Calculated properties

| Formula | Space group | Case | Method | Result |
|---|---|---|---|---|
| As4SSe5 | - | sheet | r²SCAN | electron affinity 4.44 eV |
| L12 Fe3Ni | Pm-3m | -3.6% equibiaxial strain in (111) | GGA-PBEsol | volume 9.9 Å3/atom |